{"formula": "tetragonal Y3PtAg2", "sg": "P4/mmm", "xc": "MACE-MPA-0 (machine-learned potential)", "volume per atom [Å³/atom]": 23.3}
{"formula": "trigonal BaAlP2O8", "sg": "P-3m1", "xc": "MACE-MPA-0 (machine-learned potential)", "formation enthalpy [eV/atom]": -2.72}
{"formula": "tetragonal Ta2Ru", "sg": "P4/mmm", "case": "(110) surface, 6.7-Å-thick slab", "xc": "PET-OMAD-S (machine-learned potential)", "surface energy per unit area [J m-2]": 2.58}
{"formula": "rhombohedral ThOHCl", "sg": "R-3m", "case": "sheet, 1L nanosheet", "xc": "rVV10", "CBM depth below vacuum [eV]": 4.12}
{"formula": "monoclinic Ag2ZnSiO4", "sg": "Pc", "case": "O-site As (As_O) (site 1 of 4), on 1 of 16 sublattice sites", "xc": "PBEsol", "remark": "doubtful: the moment doesn't fit the electron count, so bands are partly filled on this k-mesh", "total spin magnetic moment of the cell [μ_B]": 0.591, "highest spin moment of any atom [μ_B]": 0.091}
{"formula": "tetragonal dicobalt boride", "sg": "I4/mcm", "xc": "PBEsol+SOC", "calculated energy gap [eV]": 0.00, "experiment": "band gap 0 eV (a metal, no gap)"}
{"formula": "tetragonal Ti5IrGa2", "sg": "I4/mmm", "xc": "PBEsol", "formation enthalpy [eV/atom]": -0.54}
{"formula": "Ta3Ru4Al", "sg": "P4/mmm", "case": "(110) surface, 8.6 Å film", "xc": "r²SCAN+SOC", "electronic DOS in a window of about ±0.2 eV centered on the Fermi energy [states/eV per atom]": 0.543}
{"formula": "Fe4Pt3Ni", "sg": "P4/mmm", "case": "(110) surface, 7.5 Å film", "xc": "SOGGA", "electronic DOS in a window of about ±0.2 eV centered on the Fermi energy [states/eV per atom]": 1.093, "spin polarisation of the electronic states near the Fermi level [%]": -52.86, "highest spin moment of any atom [μ_B]": 3.091}
{"formula": "rhombohedral NaAgC2N2", "sg": "R-3m", "case": "Ag-site Au (Au_Ag), on 1 of 4 sublattice sites", "xc": "PBE0-1/3", "calculated largest eigenvalue gap in the neighborhood of the Fermi level [eV]": 4.967, "calculated energy gap between occupied and unoccupied states [eV]": 4.967}
{"formula": "CaZnAl", "sg": "C2/m", "case": "Au substituting for Zn, 1 in 12", "xc": "BEEF-vdW", "electronic DOS in a window of about ±0.4 eV centered on the Fermi energy [states/eV per atom]": 0.482}
{"formula": "monoclinic Ti2Pt2S3Se5", "sg": "Pm", "xc": "optB86b-vdW", "remark": "doubtful: it includes the strain energy of another functional's geometry", "formation enthalpy [eV/atom]": -0.82}
{"formula": "triclinic ZrTaSi2C4", "sg": "P1", "xc": "optPBE-vdW", "remark": "doubtful: it includes the strain energy of another functional's geometry", "mixing energy relative to TaSiC2 and ZrSiC2 in the Cm structure [meV atom⁻¹]": -9.021}
{"formula": "cubic ordered CuI0.75Cl0.25", "sg": "P-43m", "case": "neutral Cl vacancy (V_Cl), 32-site supercell", "xc": "r2SCAN", "average displacement of first-nearest-neighbor atoms away from the defect site [angstrom]": -0.881, "maximum change in position of a host atom [angstrom]": 0.881}
{"formula": "trigonal ScIn4GaN6", "sg": "P3", "case": "In-site Ge (Ge_In) (site 1 of 2), on 1 of 12 sublattice sites", "xc": "PBEsol", "substitution energy [eV]": -0.29}
{"formula": "HfZrNbS6", "sg": "P312", "case": "sheet, 1 layer", "xc": "vdW-DF-cx", "electronic DOS in a window of about ±0.2 eV centered on the Fermi energy [states/eV per atom]": 0.519}
{"formula": "tetragonal TaPd", "sg": "P4/mmm", "xc": "WC", "bulk modulus [GPa]": 231}
{"formula": "trigonal InAl3PAs3", "sg": "P3m1", "xc": "HSE06", "calculated largest eigenvalue gap in the neighborhood of the Fermi level [eV]": 1.774, "calculated energy gap between occupied and unoccupied states [eV]": 1.774}
{"formula": "monoclinic HfMoSb4", "sg": "Cm", "case": "(010) surface, 9.0-Å-thick slab", "xc": "rMGGAC", "work function Φ [eV]": 4.45}
{"formula": "rock-salt MnN", "sg": "Fm-3m", "case": "Nb substituting for Mn, 1 in 16", "xc": "r2SCAN", "remark": "not the ground state", "electronic DOS in a window of about ±0.4 eV centered on the Fermi energy [states/eV per atom]": 0.371, "spin polarisation of the electronic states near the Fermi level [%]": 42.81, "total spin magnetic moment of the cell [μ_B]": 55.38, "highest spin moment of any atom [μ_B]": 3.546}
{"formula": "MgZr3", "sg": "Pmmn", "xc": "r2SCAN", "volume per atom [Å³/atom]": 22.7}
{"formula": "cubic PdAl2", "sg": "Fm-3m", "case": "Pd-site Fe (Fe_Pd), on 1 of 16 sublattice sites", "xc": "HSE06", "remark": "doubtful", "substitution energy [eV]": 3.60}
{"formula": "diamond cubic silicon", "case": "Mo at a substitutional site (Mo_Si), on 1 of 54 sublattice sites", "xc": "B1WC", "calculated largest eigenvalue gap in the neighborhood of the Fermi level [eV]": 1.382, "calculated energy gap between occupied and unoccupied states [eV]": 1.382, "total spin magnetic moment of the cell [μ_B]": 2, "highest spin moment of any atom [μ_B]": 1.465, "experiment": "undoped Si (Fd-3m): band gap 1.17 eV (0 K)"}
{"formula": "Ni9InSn2", "sg": "P4/mmm", "case": "neutral Ni vacancy (site 3 of 4), 48-atom cell, from the pure elements", "xc": "r2SCAN", "energy of formation [eV]": 1.00}